Simulation summary

| Formula | System | Functional | Remark | Quadrupole coupling C_Q of ¹⁷O [MHz] | Field-gradient asymmetry η |
|---|---|---|---|---|---|
| low-density a-InGaZnO4 (ρ = 5.24 g/cm³) | O atom (of a hydroxyl; neighbours Ga at 1.88 Å (which has 4 O), Zn at 1.93 Å (4 O); H at 1.005 Å; 1.0 Å from the defect) at interstitial H (charge +1; as a hydroxyl; nearest metals Ga at 2.5 Å, Zn at 2.5 Å, Zn at 2.9 Å, In at 3.1 Å and In at 3.4 Å) | DFT-r2SCAN | such values missed their lab check; a learned potential made the glass | 6.98 | 0.41 |